Computed values

[Sc(C6H4O2)(H2O)4]⁺(aq) (octahedral, singlet, ligand bound by 2 phenolic O; ligand, in any protonation state: catecholate) was studied in ωB97M-V/SMD//B3LYP-D4 with no outer waters, where its lowest Wiberg bond order from Sc to the ligand's phenolic O equals 0.61, its highest Wiberg bond order from Sc to the ligand's phenolic O equals 0.64, its WBI_min(Sc–OH2) equals 0.31 and its maximum scandium–water bond order (Wiberg) equals 0.34.